Computed values

[HSE06] tetragonal LiCuInAlS₄ (I4̄): heat of formation = -1.03 eV per atom
[r2SCAN+SOC] monoclinic HfNb₂TiN₂ (Pm): heat of formation = -1.23 eV per atom
[GGA-PBEsol] rhombohedral MgHfSe₃ (R3̄): heat of formation = -1.24 eV per atom
[MS2] hexagonal ZrTa₂AlC₂ (P6₃/mmc) (remark: doubtful: it includes the strain energy of another functional's geometry): heat of formation = -0.68 eV per atom
[rMS-RPBEl] orthorhombic Ta₂FeCoNi₄ (Cmmm) (remark: doubtful: it includes the strain energy of another functional's geometry): heat of formation = -0.26 eV per atom
[r²SCAN] c-Zr₃N₄: heat of formation = -1.75 eV per atom
[rev-vdW-DF2] rhombohedral Zr₂Hf₃Ir (R3̄m) (remark: doubtful: it includes the strain energy of another functional's geometry): heat of formation = -0.37 eV per atom
[GGA-PBEsol] tetragonal Li₂TlAsTe₄ (I4̄2m): heat of formation = -0.34 eV per atom
[GGA-PBEsol] monoclinic IrAg₂In₃ (P2/m): heat of formation = 0.07 eV per atom
[r²SCAN] In2B4P3Sb3 (P3m1): heat of formation = 0.13 eV per atom
[SevenNet-l3i5 (machine-learned potential)] SrAg5In (I-4m2): heat of formation = -0.20 eV per atom
[MACE-MPA-0 (machine-learned potential)] LaAuAgGe2 (I-4m2): heat of formation = -0.55 eV per atom
[GGA-PBEsol] orthorhombic La₄Cu₂AuGe (Pmm2): heat of formation = -0.46 eV per atom
[r2SCAN+SOC] KB3S5 (P1): heat of formation = -0.77 eV per atom
[GGA-PBEsol] cubic NaLi₂P (Fm3̄m): heat of formation = -0.56 eV per atom
[LDA] trigonal Ta₄WC₂N₃ (P3m1): heat of formation = -1.01 eV per atom